First-principles data

Re2O7 (P2_12_12_1) was studied in r2SCAN + spin-orbit coupling, where its valence-band spin-splitting energy equals 0.00 meV and its conduction-electron spin splitting equals 7 meV.
Within DFT (r2SCAN), ordered Ta2W0.5Mo2.5 (P4/mmm) is found to have a real part of the dielectric constant at a wavelength of 633 nm of -3.3 and an imaginary dielectric function ε_2(633 nm) of 18.
Tm6Ni2Sn (Immm) was studied in DFT (r2SCAN), where its first-neighbor distance r(Ni–Ni) equals 2.51 Å, its NN Tm–Ni separation equals 2.65 Å and its NN Tm–Sn separation equals 3.02 Å.
Within DFT (r2SCAN), WRh2Pd (Pmmn) is found to have a reflection dip wavelength λ_dip of 700 nm and a dip reflectivity R_dip of 58 %.
Within DFT (r2SCAN), Cr5Rh6As (Immm) is found to have a n(As 4p) per atom summed over filled states of 3.4 and a DOS-weighted average of E − E_F over occupied As 4p states of -5.41 eV.
Within DFT (r2SCAN), WNiB2 (Pnma) is found to have an elastic stiffness constant C44 of 232 GPa, an elastic stiffness constant C55 of 121 GPa and an elastic stiffness constant C66 of 205 GPa.
Tl5US5 (C2/m) was studied in r2SCAN+rVV10, where its total magnetic moment per atom equals 0.00 μB/atom.
Within DFT (r2SCAN), Nb2RuIr5 (Pbam) is found to have a lightness (L*) of 83, a CIELAB a* of 0.00, a yellowness (b*) of -3 and a metric chroma C*_ab of 3.
RhAuAl2 (Cm) was studied in DFT (r2SCAN), where its mean ε2 over 800–2500 nm (interband only, no Drude term) equals 24.
Within DFT (r2SCAN), AcMg4In2 (R-3m) is found to have an average Bader charge of Ac of 1.50 e, an average Bader charge of Mg of 1.22 e and an average Bader charge of In of -3.19 e.
C13H11N (P2_1) was studied in r2SCAN+rVV10, where its calculated E_g (direct) equals 3.25 eV.
Nb5Al3 (I4/mcm) was studied in DFT (r2SCAN), where its unscreened intraband plasma energy equals 2.77 eV, its smallest principal Drude plasma energy ħω_p equals 2.19 eV, its lowest plasmon frequency equals 19.03 eV, its solar energy absorption of an opaque layer equals 41 %, its visible light transmittance of a 10 nm film equals 18 % and its spectral width of the indefinite-permittivity range equals 0.00 eV.